1. beta-distrontium silicate [P2₁/c, no. 14], point defect Na_Sr (8-fold site), substituted fraction x = 1/8: DFT (r2SCAN) a-axis length 5.670 Å, length of lattice vector b 7.120 Å, c 11.02 Å, average bond length at the dopant site (8 nearest neighbors) 2.626 Å, ΔV_atom/V_atom -0.257 %
2. Co₂NiB [C2, no. 5], point defect C_B, substituted fraction x = 1/8: DFT (PBEsol) a-axis length 11.85 Å, length of lattice vector b 4.095 Å, c 8.453 Å, average bond length at the dopant site (9 nearest neighbors) 2.123 Å, ΔV_atom/V_atom -0.348 %
3. A15 V3Au [Pm-3n], Ge substituting for V, 1 in 24: DFT (r2SCAN) a-axis length 4.847 Å, average bond length at the dopant site (14 nearest neighbors) 2.843 Å, ΔV_atom/V_atom 0.414 %
4. HfCoNiIn [F-43m]: DFT (PBEsol) a-axis length 6.178 Å, crystallographic density Dx 11.57 g/cm3, mean NN distance 2.675 Å, minimum interatomic distance 2.675 Å
5. TaW₂Mo₅ [I4/mmm, no. 139], point defect Zr_W, substituted fraction x = 1/8: DFT (r2SCAN) a-axis length 6.360 Å, c 6.360 Å, average bond length at the dopant site (8 nearest neighbors) 2.801 Å, ΔV_atom/V_atom 0.916 %
6. VFe₄AlSi₂ [R-3m, no. 166]: DFT (r2SCAN) a-axis length 3.922 Å, c 19.25 Å, crystallographic density Dx 6.947 g/cm3, mean NN distance 2.387 Å, minimum interatomic distance 2.379 Å
7. Sc₁₀Sn₃Sb₃ [P-62m, no. 189]: DFT (r2SCAN) a-axis length 8.423 Å, c 6.018 Å
8. GaAl₇P₇As [Cm, no. 8], point defect Si_Al (site 5 of 7), 3.57% Si doping: DFT (r2SCAN) a-axis length 25.42 Å, length of lattice vector b 3.890 Å, c 6.714 Å, average bond length at the dopant site (4 nearest neighbors) 2.294 Å, ΔV_atom/V_atom -0.610 %
9. wolframite indium orthoniobate, point defect Ni_In, substituted fraction x = 1/4: hybrid DFT (HSE06) a-axis length 4.769 Å, length of lattice vector b 5.741 Å, c 5.108 Å, average bond length at the dopant site (6 nearest neighbors) 2.040 Å, ΔV_atom/V_atom -2.975 %
10. SrTeF6 [C2/m]: DFT (PBEsol) a-axis length 10.87 Å, length of lattice vector b 6.318 Å, c 6.293 Å, crystallographic density Dx 3.092 g/cm3, mean NN distance 2.110 Å, lattice angle β of the conventional cell 125.1 degrees
11. Sr₂ZnAsBi [Cmc2₁, no. 36], point defect Se_Bi, substituted fraction x = 1/6: DFT (r2SCAN) a-axis length 4.430 Å, length of lattice vector b 18.72 Å, c 7.404 Å, average bond length at the dopant site (2 nearest neighbors) 2.546 Å, ΔV_atom/V_atom -1.318 %
12. ordered PtGe₀.₅Si₀.₅ [Pmma, no. 51], point defect Ga_Ge, 12.5% Ga doping: DFT (PBEsol) a-axis length 4.887 Å, length of lattice vector b 4.889 Å, c 5.017 Å, average bond length at the dopant site (6 nearest neighbors) 2.562 Å, ΔV_atom/V_atom -0.330 %
13. Sr₃FeN₃ [P6₃/m, no. 176]: DFT (r2SCAN) a-axis length 7.606 Å, c 5.287 Å
14. AuSbS₂ [P-1, no. 2]: DFT (PBEsol) a-axis length 4.295 Å, length of lattice vector b 8.844 Å, c 11.08 Å
15. Ga6NP2As3 [Pm], Zn substituting for Ga (site 6 of 6), 1 in 12: DFT (r2SCAN) a-axis length 6.614 Å, length of lattice vector b 3.809 Å, c 9.363 Å, average bond length at the dopant site (4 nearest neighbors) 2.348 Å, ΔV_atom/V_atom -0.481 %
16. AgCd₂GaS₂Se₂ [Pm, no. 6], point defect Al_Ga, substituted fraction x = 1/4: DFT (r2SCAN) a-axis length 6.833 Å, length of lattice vector b 4.076 Å, c 7.298 Å, average bond length at the dopant site (4 nearest neighbors) 2.388 Å, ΔV_atom/V_atom -0.145 %